1. indium gallium zinc oxide (InGaZnO4) (P2/m), interstitial F atom next to substitutional Al on the Ga site, Ga and Zn ordered in rows, charge +2, spin 3/2, about C1 symmetry, nucleus: Zn with 4 O at 1.94 to 2.00 Å, 4.23 Å from the atom with the most spin: hybrid DFT (HSE06) (remark: the isotropic part lacks core polarization) ⁶⁷Zn Fermi contact parameter a -7.72 MHz, axial hyperfine parameter b(⁶⁷Zn) (where A∥ = a + 2b) 0.41 MHz
2. B4 zinc monoxide, Zn monovacancy next to substitutional Al on the Zn site, charge +1, spin 1, about Cs symmetry, nucleus: Zn with 4 O at 1.94 to 2.00 Å, 2.0 Å from the atom with the most spin, mean of 2 alike, the lower in isotropic coupling's size of 2 such: r²SCAN on HSE06 geometries (remark: the isotropic part lacks core polarization) ⁶⁷Zn Fermi contact parameter a -10.1 MHz, axial hyperfine parameter b(⁶⁷Zn) (where A∥ = a + 2b) -1.08 MHz
3. diamond cubic Si (Fd-3m), Ga on Si's site next to Zn on Si's site, charge 0, spin 1/2, about Cs symmetry, nucleus: Zn with 3 Si at 2.32 to 2.40 Å, part of the defect, 2.39 Å from the atom with the most spin: r²SCAN on HSE06 geometries (remark: probably depends on the cell's size; the isotropic part lacks core polarization) ⁶⁷Zn Fermi contact parameter a -11.7 MHz, axial hyperfine parameter b(⁶⁷Zn) (where A∥ = a + 2b) 7.19 MHz